First-principles data

We ran GW (G₀W₀@PBE) on Cd2SeS in P-4m2 and found that its calculated minimum direct band gap is 1.440 eV. We ran r2SCAN meta-GGA on B3P2As in I-4m2 (+1% [100] uniaxial strain, lateral dimensions fixed) and found that its calculated minimum direct band gap is 1.211 eV.